Calculated properties

We ran rev-vdW-DF2 on an ordered monolayer of the phosphonic acid C18H39O3P (R-PO(OH)2 → RPO3H* + H*, R = octadecyl, H* on a surface anion) on bare tetragonal SrTiO3(001), TiO2-ended (4.95 molecules per nm², 3 per cell) (remark: not checked against measurements) and found that its energy of reaction per attached molecule starting from the unfunctionalised substrate and the gas (negative if downhill) is -3.84 eV and its SAM formation energy per area vs the unfunctionalized surface and gas-phase precursor (favorable when negative) is -19.0 eV/nm².
When gaseous MnCp(CO)2(NH3)⁻ (doublet, in loosely held pieces, anion of: amminedicarbonyl(cyclopentadienyl)manganese) is calculated with ωB97X-D3(BJ), the zero-point vibrational energy (ZPVE) is 3.708 eV.
When an ordered alloy with Y on 1 of 16 Mo sites in Mo [Im-3m, #229] (neutral Mo15Y cell of symmetry Pm-3m) is calculated with RPBE, the average lattice parameter a referred to the host unit cell is 3.208 Å.
When V_O defect in amorphous In-Ga-Zn oxide, In/Ga/Zn = 1/4/1 (mean over sites) is calculated with HSE06 + transition-state theory with r2SCAN prefactors (remark: a learned potential made the glass; not checked against measurements), the log10 of the vacancy jump rate in Hz at 100 °C, lowest-barrier jump, charge state +2 is 4.0, the log10 of the vacancy jump rate in Hz at 250 °C, lowest-barrier jump, charge state +2 is 6.7 and the log10 of the vacancy jump rate in Hz at 400 °C, lowest-barrier jump, charge state +2 is 8.1.
When a surface N atom (bonded to 3 Al, and to Pt of the adsorbate; 0.1 Å above the adsorbate-free surface's top heavy atom; one of 2 alike) beside adsorbed Pt(MeCp)Me3 (with a ligand detached from its metal) on pristine AlN (10-10) facet (coverage 1.08 per nm²) is calculated with r2SCAN+rVV10 (remark: partly dissociated, with a bond stretched by over 18%), the N-Al bond length (min) is 1.81 Å, the maximum N–Al bond length is 1.90 Å and the interatomic distance of the N-Pt bond (substrate to adsorbate) is 2.39 Å.
When GaAs (F-43m) with Al on 3.12% of the Ga sites (6.9×10²⁰ cm⁻³) (periodic array of neutral dopants, at the undoped r2SCAN lattice, no spin-orbit coupling) is calculated with DFT-r2SCAN (remark: not checked against measurements), the E_c(L) − E_CBM in the undoped host is 0.409 eV and the change with doping in the height of the L valley above the conduction band edge is -0.011 eV.
When the band of the O-H stretch of OH bonded to Hf (the lower in wavenumber of 2 such; one mode per cell) at the reacting site after the step Hf-O-H* + SiH(NMe2)3 → Hf-O-SiH(NMe2)2* + HNMe2 (earlier: HfCl4 binds at O-H and loses Cl as HCl, then H2O replaces the grafted group's Cl with OH, releasing HCl (three times)) on hydroxylated α-cristobalite SiO2(101) (single silanols, 4.9 OH/nm²) (1.6 nm² cell) is calculated with r2SCAN+rVV10 (remark: not checked against measurements; the product may have lower forms), the IR band intensity per simulation cell (electric field along the surface normal) is 7.3 km/mol.
We ran DFT-r2SCAN on interstitial H in amorphous In-Sn oxide (In:Sn = 5:1) (charge +1, as a hydroxyl whose O is bonded to In at 2.21 Å, In at 2.32 Å, In at 2.57 Å, with the next O 2.0 Å from H) (remark: a learned potential made the glass; this method's wavenumbers just missed their lab check) and found that its O-H stretching vibration wavenumber without anharmonic correction is 3534 1/cm, its O–H distance is 0.978 Å and its net charge on H by Bader partitioning is 0.61 e.
When an O atom (bonded to 3 In and 1 Ga; 2.61 Å from the defect) at interstitial H (charge +1; as a hydroxyl; nearest metals Zn at 2.4 Å, Zn at 2.5 Å, In at 2.6 Å, Ga at 2.6 Å and Ga at 2.8 Å) in amorphous indium gallium zinc oxide with an atomic ratio of In:Ga:Zn = 4:1:1 is calculated with HSE06 on r2SCAN geometries (remark: such values missed their lab check; a learned potential made the glass), the ¹⁷O quadrupolar coupling constant C_Q is -3.34 MHz.
When Si2H6(ads) → SiH3SiH2(ads) + H(ads) on Si-terminated tetragonal MoSi2(112), CO-precovered at 9.7 nm⁻² (1.24 nm² cell) is calculated with harmonic transition-state theory on optB88-vdW//rev-vdW-DF2 (remark: the same calculation in rev-vdW-DF2 missed its lab check on clean surfaces' barriers; the surface itself rearranges; the layer has a lower arrangement that the search missed; the layer rearranges into a higher form than its reference, and a lower one may exist; may include a further rebuilding of the surface; a lower path may have been missed), the log10 of the forward rate coefficient in s⁻¹ at 200 °C is -14.5, the log10 of the forward rate coefficient in s⁻¹ at 300 °C is -9.9 and the log10 of the forward rate coefficient in s⁻¹ at 400 °C is -6.7.
We ran optB86b-vdW on r2SCAN geometries on Be diffusing by the vacancy mechanism in Ru [P6_3/mmc, #194] (on Ru's site, paired with a vacancy of Ru) (remark: not checked against measurements) and found that its 3D migration barrier is 1.58 eV, its energy of the highest solute–vacancy exchange transition state above the lowest-energy solute–vacancy pair is 0.64 eV and its solute–vacancy binding energy (positive = attractive) is 0.19 eV.
When lone vanadium adatom on suspended monolayer graphene with a subnanometre one-ring pore (six C atoms removed) whose 6 edge atoms are each capped by one fluorine atom is calculated with r2SCAN+rVV10 (remark: not checked against measurements; leaving the opening costs more; a lower state that displaces an atom of the sheet isn't counted), the through-sheet diffusion barrier from the deepest site is 0.66 eV.